DFT results

Formula & Symmetry & Functional & Magnetization M [μ_B/atom] \\
\hline
Ti3Te2 & I4/mmm & r2SCAN+D4 & 0.00 \\
Sc2WC2 & C2/m & r2SCAN & 0.00 \\
monoclinic CdO₅Se₂ & C2/c & r2SCAN & 0.00 \\
trigonal SSb₃Te₂ & P3̄m1 & vdW-DF-cx & 0.00 \\